the N vacancy in TiN(111)/m-HfO₂(001)/TiN(111) (electrode side of interface 1, 3.5 Å from the interface, 6 Ti neighbours, 6.3×10¹³ /cm²) was studied in LAK (remark: one site in one model; only its sign was checked against measurements), where its shift of the metal/oxide barrier for electrons (positive toward higher effective work function) equals 0.01 eV.